Simulation summary

TaN [P-62m, #189], nickel diffusing by the vacancy mechanism, substitutional on the Ta site, paired with V_Ta by PBEsol on r²SCAN geometries (remark: the same calculation in r2SCAN missed its lab check; may not be converged with the cell's size) => Q at fixed vacancy concentration 3.39 eV
amorphous form of InGaZnO4, O atom (bonded to 2 In, 1 Ga and 1 Zn; 2.87 Å from the defect) at an O vacancy with one H 2.4 Å away (charge -1; as H on metal; the missing O was bonded to 3 In and 1 Ga; the metals nearest to the vacant site are Ga at 1.4 Å, In at 1.9 Å, In at 2.1 Å, In at 2.5 Å and Ga at 3.4 Å) by LAK on r²SCAN geometries (remark: such values missed their lab check; a learned potential made the glass; it may ionize in a larger cell; metals trap two of the electrons, and in HSE06 such forms are almost never as stable as charge +1; the sign means little, as η is near 1) => C_Q (e²qQ/h) of ¹⁷O 1.97 MHz
polar Pca2₁ phase of HfO2 with 6.25 cat.% Gd and compensating vacancies on 1.56% of O sites, ε = -3% (biaxial), (001) film, Hf30Gd2O63 SQS supercell, uniform P reversal, spacer and polar layers trading places by r²SCAN+rVV10 => anion switching displacement relative to the cations (mean) 0.581 Å, effective anion charge averaged over the switching path -2.05 e
Ag at the Σ13 (431)[-111] symmetric tilt grain boundary in fcc Cu, substituting for Cu, 3.07 solute atoms per nm² by r²SCAN + Landauer transport (remark: this method missed its lab check on pure metals' clean boundaries; may not be converged) => Δγ_GB (specific resistance change from the clean GB) 0.027 fΩ m², specific resistance 0.169 fΩ m², mean reflection coefficient for electrons 16.3 %, conductance per area from the Landauer formula 0.9678 ×10¹⁵ S/m²
monoclinic Ga2O3, (Mg_{Ga} + S_{O}) complex, 0 charge state, total spin 1/2, 3-coordinate O site (average O–Ga distance 1.91 Å) and 6-coordinate Ga site (average Ga–O distance 2.00 Å), approximate point group C1 by HSE06 (remark: this charge is never the stable one) => N↑ − N↓ summed over all Ga atoms 0.00 electrons, N↑ − N↓ summed over all Mg atoms 0.04 electrons, N↑ − N↓ summed over all O atoms 0.36 electrons, N↑ − N↓ summed over all S atoms 0.60 electrons
the gas-phase dissociation WCl5(NHtBu) → WCl4(NHtBu) + Cl by ωB97M-V//ωB97X-D3(BJ) (remark: not checked against measurements) => bond strength (BDE, 0 K) 1.76 eV
clean P-terminated Si(001)-(2×1), neutral Pb atom on Si's site, 2.36 nm² slab cell by r²SCAN+rVV10 (remark: includes a rearrangement of the surface) => mean Pb–host bond distance at a third-layer site beneath a dimer row 2.54 Å
amorphous InGaO_x (In/Ga = 2/1), O atom (bonded to 4 In; 3.40 Å from the defect) at an O vacancy holding one H (charge +1; as H on metal; the missing O was bonded to 4 In; nearest metals In at 2.0 Å, In at 2.3 Å, In at 2.4 Å, In at 2.5 Å and In at 3.3 Å) by r2SCAN (remark: not checked against measurements; a learned potential made the glass; includes a lasting rearrangement of the glass; without the cell's charged background, about 0.2 eV higher per unit of positive charge; with the core hole its sign may differ) => initial-state O 1s binding energy relative to the average for oxygen in the defect-free film 0.01 eV, initial-state ΔBE(O 1s) vs. the same atom without the defect 0.11 eV